DFT results

HgMg₃Te₃Se (R3m, No. 160) was studied in DFT (LDA) (remark: doubtful: it includes the strain energy of another functional's geometry), where its enthalpy of mixing ΔH_mix from the P-43m end members HgMg₃Se₄ and HgMg₃Te₄ equals 9.416 meV/atom.